formula, space group, case, theory, result
Nb4As3P, Cm, -, r2SCAN, length of lattice vector a 12.17 angstrom; unit-cell edge length b 3.435 angstrom; lattice parameter c 6.846 angstrom; ρ 7.583 g cm⁻³; nearest-neighbor distance averaged over all atoms 2.576 angstrom; angle β between the conventional lattice vectors a and c 106.3 deg
ordered In0.4Ga0.6P0.2As0.8, "R3m, No. 160", "(11-20) facet, d_slab = 6.1 Å", HSE06+D3(BJ), theoretical smallest direct gap 1.265 eV
eta2-AlCu, -, "V(Al)× (next to 6 Al and 6 Cu), Cu-rich case, periodic cell with 30 atoms", PET-MAD-S 1.6 (machine-learned potential), ΔE_f 0.82 eV
WMoSi4, C2/m, -, PBE, mean atomic volume 13.6 Å^3/atom